Computed values

When In1 N14 P8 [Imm2] is calculated with DFT-HSE06, the total magnetic moment per atom is 0.00 μB per atom.
We ran r2SCAN0 on Hf1 O3 Rb2 [Cmc21] and found that its total magnetic moment per atom is 0.00 μB per atom.
When At3 Pb1 Rb1 [R3c] is calculated with r2SCAN+rVV10, the total magnetic moment per atom is 0.00 μB per atom.
We ran r2SCAN+rVV10 on Ba1 Cu1 [P63/mmc] and found that its total magnetic moment per atom is 0.00 μB per atom.
When C1 Hf1 N2 Nb2 [P-3m1] is calculated with DFT-r2SCAN, the total magnetic moment per atom is 0.00 μB per atom.
When B2 Cs3 O12 Ta3 [P31m] is calculated with DFT-r2SCAN, the total magnetic moment per atom is 0.00 μB per atom.
We ran r2SCAN+rVV10 on Mg3Cd4SnTe8 [R3m] and found that its total magnetic moment per atom is 0.00 μB per atom.
We ran DFT-r2SCAN on Ga2Al4O9 [P63cm] and found that its total magnetic moment per atom is 0.00 μB per atom.
We ran r2SCAN+U on F5 K2 Ni1 [P4/mmm] and found that its total magnetic moment per atom is 0.00 μB per atom.
When H3 Se1 Zr2 [P-3m1] is calculated with DFT-PBEsol, the total magnetic moment per atom is 0.00 μB per atom.
When CsSr2LaNi8P8 [P4mm] is calculated with DFT-r2SCAN, the total magnetic moment per atom is 0.00 μB per atom.
When As1 In2 Pb2 [P-4m2] is calculated with r2SCAN+rVV10, the total magnetic moment per atom is 0.00 μB per atom.
When O1 S1 Sc2 [R3m] is calculated with DFT-r2SCAN, the total magnetic moment per atom is 0.00 μB per atom.
When Ba1 O3 Pd1 Sr1 [Fddd] is calculated with r2SCAN+rVV10, the total magnetic moment per atom is 0.00 μB per atom.
When Ag1 Al1 Be3 O5 [R-3m] is calculated with DFT-r2SCAN, the total magnetic moment per atom is 0.00 μB per atom.
When N3 Ta1 Ti4 [R-3m] is calculated with DFT-r2SCAN, the total magnetic moment per atom is 0.00 μB per atom.